Simulation summary

NiZr2S4 (space group Fd-3m) was studied in r2SCAN meta-GGA, where its real permittivity ε′ at 633 nm equals -1.1 and its imaginary part of the relative permittivity at 633 nm equals 7.4. Within r2SCAN meta-GGA, CaIrIn4 (space group Cmcm) is found to have a number of 5d electrons per iridium atom in filled states of 8.3, a band center ε_5d − EF of occupied Ir states of -2.35 eV, a number of 5s electrons per indium atom in filled states of 1.2, a band center ε_5s − EF of occupied In states of -5.53 eV, a number of 5p electrons per indium atom in filled states of 2.1 and a band center ε_5p − EF of occupied In states of -3.08 eV. Within r2SCAN meta-GGA, Ni2Cu2Zn3 (space group Cmmm) is found to have an intraband plasma frequency of 6.30 eV, a √⟨v_F²⟩ of 7.48 ×10⁵ m/s, a resistivity–mean free path product (ρλ) of 9.67 ×10⁻¹⁶ Ω m², a lowest Drude plasma frequency of 5.34 eV, an ωp,max of 7.36 eV and a ρλ product along the best axis of 7.68 ×10⁻¹⁶ Ω m². Within r2SCAN meta-GGA, BaMg4GeSi2 (space group P4/mmm) is found to have a C11 of 118 GPa, a C12 of 21.7 GPa, a C13 of 25.8 GPa, a C33 of 108 GPa, a C44 of 50.1 GPa and a C66 of 45.2 GPa.